Calculated properties

compound	symmetry	case	theory	result
Ba2Mg6Ga3	P31m, no. 157	-	PBEsol	lattice parameter a 8.606 Å; length of lattice vector c 4.584 Å
Co2Al5	P63/mmc, no. 194	substitutional Sn on the Al site (Sn_Al) (next to 6 Al and 6 Co), substitution level 1/20	r2SCAN	lattice parameter a 7.692 Å; length of lattice vector c 7.533 Å; ⟨d⟩ from the doped site to its 12 NNs 2.652 Å; volume change per atom 2.586 %
ZnIn2SiO6	R-3	Ga substituting for Si, 1 in 4	r2SCAN	lattice parameter a 5.301 Å; length of lattice vector c 13.13 Å; ⟨d⟩ from the doped site to its 6 NNs 1.963 Å; volume change per atom 2.362 %
Mg3Pd4Sb	R-3m, no. 166	substitutional As on the Sb site (As_Sb), substitution level 1/4	r2SCAN	lattice parameter a 4.507 Å; length of lattice vector c 22.09 Å; ⟨d⟩ from the doped site to its 8 NNs 2.706 Å; volume change per atom -1.129 %